Calculated properties

PBEsol gives Mg-Ge co-doped wurtzite AlN with 8.33% Mg and 8.33% Ge on the cation sites (stress-free, one quasi-random Al40Mg4Ge4N48 cell, single domain) (remark: not checked against measurements) an e33 piezoelectric coefficient of 1.53 C/m², an e31 piezoelectric coefficient of -0.61 C/m², an e15 piezoelectric coefficient of -0.35 C/m² and an e31,f of -1.09 C/m².

scalar-relativistic MP2 gives a single gas-phase pair of neutral Cs and Os atoms (lowest electronic state found, relative to the separate atoms) (remark: not checked against measurements; lacks spin-orbit coupling, which matters here) an interatomic potential at 1.2 Å of 137.6 eV, an interatomic potential at 1.3 Å of 88.88 eV, an interatomic potential at 1.4 Å of 57.10 eV, an interatomic potential at 1.5 Å of 36.52 eV, an interatomic potential at 1.6 Å of 22.89 eV and an interatomic potential at 1.8 Å of 7.945 eV.